{"formula": "YBiRuO6", "sg": "P-31c", "xc": "r2SCAN", "total magnetic moment per atom [μ_B/atom]": 0.2}
{"formula": "NpAgCl6", "sg": "R-3, rhombohedral", "xc": "r²SCAN+rVV10", "total magnetic moment per atom [μ_B/atom]": 0.2}
{"formula": "TiEuSiO5", "sg": "C2/c, monoclinic", "xc": "r2SCAN", "total magnetic moment per atom [μ_B/atom]": 0.9}
{"formula": "NbFeLaBaO6", "sg": "I-4, tetragonal", "xc": "r²SCAN+U", "total magnetic moment per atom [μ_B/atom]": 0.0}
{"formula": "Na2RuH2F8", "sg": "C2/m", "xc": "r2SCAN", "total magnetic moment per atom [μ_B/atom]": 0.0}
{"formula": "Mn2TaB4", "sg": "Immm, orthorhombic", "xc": "r2SCAN", "total magnetic moment per atom [μ_B/atom]": 0.7}
{"formula": "In4MnTlS8", "sg": "R3m, rhombohedral", "xc": "r2SCAN", "total magnetic moment per atom [μ_B/atom]": 0.0}
{"formula": "Ru2GaBa5O11", "sg": "Pnma, orthorhombic", "xc": "r2SCAN", "total magnetic moment per atom [μ_B/atom]": 0.0}
{"formula": "TiFe4Cu", "sg": "F-43m", "xc": "r2SCAN", "total magnetic moment per atom [μ_B/atom]": 1.4}
{"formula": "CrSbSe4", "sg": "C2/m", "xc": "r²SCAN+rVV10", "total magnetic moment per atom [μ_B/atom]": 0.0}
{"formula": "Y4CoRu", "sg": "C2/c", "xc": "r2SCAN", "total magnetic moment per atom [μ_B/atom]": 0.0}
{"formula": "NaMgCo2F8", "sg": "Cmmm", "xc": "r²SCAN+U", "total magnetic moment per atom [μ_B/atom]": 0.0}